Task: estimate the MACE-MPA-0 (machine-learned potential) result for LaPd3 (space group P63/mmc).
Answer: lowest zone-center optical phonon frequency (negative if imaginary) 50.89 1/cm

Q: What does MACE-MPA-0 (machine-learned potential) give for rhombohedral Al7Sb5As2 (space group R3m, rhombohedral)?
A: The lowest zone-center optical phonon frequency (negative if imaginary) is 29.54 1/cm.

Task: estimate the MACE-MPA-0+D3(BJ) (machine-learned potential) result for Aurivillius-phase BaBi2Nb2O9.
Answer: lowest zone-center optical phonon frequency (negative if imaginary) -65.87 1/cm

Task: estimate the DFT-PBEsol result for tetragonal Sr2Ca2Sb2Te (space group I4/mmm, tetragonal).
Answer: lowest zone-center optical phonon frequency (negative if imaginary) -45.38 1/cm

Task: estimate the PET-OMat-S (machine-learned potential) result for tetragonal La2Li3AlPb4 (space group P-4m2, tetragonal).
Answer: lowest zone-center optical phonon frequency (negative if imaginary) 38.70 1/cm

Q: What does DFT-PBEsol give for triclinic Mo2RuTe4 (space group P-1, triclinic)?
A: The lowest zone-center optical phonon frequency (negative if imaginary) is 69.17 1/cm.

Task: estimate the DFT-HSE06 result for orthorhombic ordered Ba0.5Ca0.5TiO3 (space group Pmm2, orthorhombic).
Answer: lowest zone-center optical phonon frequency (negative if imaginary) -48.26 1/cm

Task: estimate the PET-OMAD-S (machine-learned potential) result for cubic KAsN2 (space group Fd-3m, cubic).
Answer: lowest zone-center optical phonon frequency (negative if imaginary) -315.9 1/cm

Task: estimate the DFT-PBEsol result for tetragonal ordered Hf0.2Zr0.8Zn (space group P4/mmm, tetragonal).
Answer: lowest zone-center optical phonon frequency (negative if imaginary) 58.60 1/cm

Q: What does MACE-MPA-0 (machine-learned potential) give for monoclinic Ru2Ta2C3 (space group C2/m, monoclinic)?
A: The lowest zone-center optical phonon frequency (negative if imaginary) is 93.30 1/cm.

Task: estimate the PET-MAD-S 1.6 (machine-learned potential) result for tetragonal BaAg2AlS4 (space group I-42m, tetragonal).
Answer: lowest zone-center optical phonon frequency (negative if imaginary) 28.29 1/cm

Task: estimate the DFT-PBEsol result for tetragonal Ir8Li3CuGe4 (space group I4/mmm, tetragonal).
Answer: lowest zone-center optical phonon frequency (negative if imaginary) 77.55 1/cm